DFT results

formula & space group & system & method & remark & electron effective mass [m_e] \\
\hline
Y$_2$ScInN$_4$ & P2/m & - & r2SCAN & - & 0.32 \\
SnWO$_5$ & Pmc2$_1$ & +1.6% (100) biaxial strain & PBE & - & 0.87 \\
Rb2CdSeSO6 & R-3m & - & PBE & - & 0.63 \\
WMo$_3$Se$_8$ & Pmm2 & - & LDA & doubtful: the result may have an error that comes from the set-up or the analysis & 0.92 \\
LaInO3 & P3m1 & - & rSCAN & - & 0.31 \\
Sn4S5Se3 & P3m1 & +3% biaxial strain in the (0001) plane & LDA & - & 0.32 \\
ZrGeSiO$_6$ & P2 & - & r2SCAN & - & 0.69 \\
Ga2AlP3 & Imm2 & - & rSCAN & doubtful & 0.38 \\
Cs$_4$BiTaCl$_{12}$ & R-3m & -0.5% (0001) biaxial strain & WC & doubtful & 4.06 \\
TiSiC$_2$ & P6$_3$mc & - & PBEsol & - & 0.35 \\
WMo$_3$SSe$_7$ & - & freestanding sheet, -1% in-plane biaxial strain & GFN1-xTB (tight binding) & - & 0.63 \\
zincblende aluminium phosphide & F-43m & -1.6% (001) biaxial strain & PBEsol+D3(BJ) & - & 0.31 \\
lithium tellurite & Cc & - & LDA & - & 0.91 \\
Pb2SSe & P3m1 & - & PBEsol+U & - & 0.27 \\
TiSi2O6 & C2 & +1% biaxial strain in the (100) plane, other dimensions held & PBEsol & doubtful & 5.00 \\
tin(IV) sulfide & - & freestanding sheet & LAK & - & 0.37 \\
Ga$_2$BP$_3$ & Imm2 & - & PBE+D4 & - & 0.34 \\
Li$_2$SrTaNbO$_7$ & Cmmm & - & PBE & - & 0.42 \\
beta-tetrabromosilane & - & uniaxial strain ∥ [001]: -0.75% & r2SCAN+rVV10 & - & 0.68 \\
MgSnZn$_2$O$_4$ & P-42m & +1.6% strain along the [001] axis, no transverse cell relaxation & PBE & doubtful & 0.53 \\
platinum diselenide & - & freestanding sheet, in the HfSe$_2$ lattice & PBE & - & 0.29 \\
InAl2As3 & P3m1 & on the lattice of InAl2P3 & PBE & - & 0.32 \\
Ga$_3$P$_2$As & P3m1 & - & PW91 & - & 0.09 \\
HfGe$_2$SiO$_8$ & Cmm2 & - & LDA & - & 0.37 \\